Calculated properties

With r2SCAN, we obtain for In₄HfMg₂ (space group Cmmm) a 5d-projected electron count per Hf site in the occupied bands of 3.4, a hafnium 5d band centre (filled states only, Fermi level at zero) of -1.85 eV, a 5s-projected electron count per In site in the occupied bands of 1.2, an indium 5s band centre (filled states only, Fermi level at zero) of -5.72 eV, a 5p-projected electron count per In site in the occupied bands of 2.4 and an indium 5p band centre (filled states only, Fermi level at zero) of -2.91 eV.
With r2SCAN+rVV10, we obtain for InGeF₃ (space group P2₁) a 5s-projected electron count per In site in the occupied bands of 1.8, a DOS-weighted average of E − E_VBM over occupied In 5s states of -1.88 eV, a 5p-projected electron count per In site in the occupied bands of 0.6, a DOS-weighted average of E − E_VBM over occupied In 5p states of -3.86 eV, a 4s-projected electron count per Ge site in the occupied bands of 1.4 and a DOS-weighted average of E − E_VBM over occupied Ge 4s states of -5.08 eV.